Crystal & Case & Functional & Remark & Intrinsic-atomic-orbital (IAO) charge of O (ground state) [e] \\
\hline
HfO2/SiO2 on Si(001) (model 2) & O atom (bonded to 2 Si at 1.64 to 1.65 Å with an angle of 133°; 2.6 Å into the amorphous SiO2 from the Si/SiO2 interface at the channel's upper face) in a stack & HSE & one small model of the interface & -0.92 \\
Si(001)–SiO2 interface model 3 & O atom (bonded to 2 Si at 1.61 to 1.62 Å with an angle of 136°; 5.3 Å into the amorphous SiO2 from the interface) in a stack & HSE & one small model of the interface & -0.92 \\
amorphous InGaZnO4 capped with amorphous SiO2 (model no. 2) & O atom (bonded to 2 Si at 1.63 to 1.64 Å with an angle of 116°; 2.7 Å into the amorphous SiO2 from the interface) in a stack & HSE & one small model of the interface & -0.92 \\
non-crystalline HfO2 layer over a non-crystalline Al2O3 underlayer & O atom (bonded to 3 Hf at 2.06 to 2.22 Å; 1.7 Å from the defect's centre; 2.6 Å into the amorphous HfO2 from the interface) at an O vacancy (charge +2; 4.1 Å into the amorphous HfO2 from the interface) in a stack & HSE & one small model of the interface & -0.79 \\